First-principles data

Calculations on non-crystalline Ge0.16S0.84 with r2SCAN+rVV10 (remark: a learned potential made the glass; this method failed its lab check; its conductivities tend to be low) yield a κ_AF at 600 K of 0.164 W/m-K.